First-principles data

PBEsol run on CoLuH₆ (space group R3̄m) (remark: without LO-TO splitting) finished: highest optical phonon frequency at Γ = 2015 cm^-1